First-principles data

Zr2Co3Ga in P63/mmc was studied in DFT (r2SCAN), where its average interband ε₂ between 800 and 2500 nm equals 52.
Within DFT (r2SCAN), MgNbCo₂ in P4/mmm is found to have an average interband ε₂ between 800 and 2500 nm of 23.
Within DFT (r2SCAN), La₃Pt₄As₂ in C2/m is found to have an average interband ε₂ between 800 and 2500 nm of 25.
Within DFT (r2SCAN), SrCaLa₂Co in P4/mmm is found to have an average interband ε₂ between 800 and 2500 nm of 33.
ScRhPdCu in Pmmm was studied in DFT (r2SCAN), where its average interband ε₂ between 800 and 2500 nm equals 17.
ordered BaSn₁.₅Ge₀.₅ in Pmm2 was studied in DFT (r2SCAN), where its average interband ε₂ between 800 and 2500 nm equals 25.
Within DFT (r2SCAN), ordered CaPt₃As₀.₅P₀.₅ in Pmmn is found to have an average interband ε₂ between 800 and 2500 nm of 38.
ZrTaIr₂ in Pmma was studied in DFT (r2SCAN), where its average interband ε₂ between 800 and 2500 nm equals 34.
Within r2SCAN+rVV10, Ba₂BiSb₂ in P4/mbm is found to have an average interband ε₂ between 800 and 2500 nm of 21.
Cr2P in P-62m was studied in DFT (r2SCAN), where its average interband ε₂ between 800 and 2500 nm equals 28.
Within DFT (r2SCAN), HfZr₂Rh₂CuAl₃ in Amm2 is found to have an average interband ε₂ between 800 and 2500 nm of 35.
Within DFT (r2SCAN), zirconium disilicide in Cmcm is found to have an average interband ε₂ between 800 and 2500 nm of 26.
Within DFT (r2SCAN), TiTaNi₄ in P4/mmm is found to have an average interband ε₂ between 800 and 2500 nm of 18.
Within DFT (r2SCAN), ordered Hf₀.₅Zr₀.₅B₂ in Immm is found to have an average interband ε₂ between 800 and 2500 nm of 25.
La₂Zn₄AlGe₃ in P4̄m2 was studied in DFT (r2SCAN), where its average interband ε₂ between 800 and 2500 nm equals 39.
LaRh₂Al₂ in P4/nmm was studied in DFT (r2SCAN), where its average interband ε₂ between 800 and 2500 nm equals 40.